First-principles data

SeBr3 (Cm), at 2 GPa / GLLB-SC / computed band gap: 2.72 eV
Cd2Sn2SiO8 (C2/m, #12) / r²SCAN / computed band gap: 1.58 eV
AgCuSe2 (P21/c, #14) / MACE-MPA-0 (machine-learned potential) / lowest optical phonon at the zone centre (negative if imaginary): 32.47 cm⁻¹
Au8In2Bi (P-1, #2) / MACE-MPA-0 (machine-learned potential) (remark: doubtful) / shear modulus (Hill average): 9.99 GPa / Young's modulus (Hill average): 28.83 GPa / Poisson's ratio (Hill average): 0.444 / longitudinal speed of sound in a polycrystal: 2.598 km/s / transverse speed of sound in a polycrystal: 0.828 km/s / elastic Debye temperature: 101.9 K